compound  space group  theory  energy relative to the P63/mmc structure [meV/atom]
titanium dioxide  I4$_{1}$/amd, No. 141  r2SCAN meta-GGA  0.81
cubic mercury telluride  F-43m, No. 216  optPBE-vdW  -136.2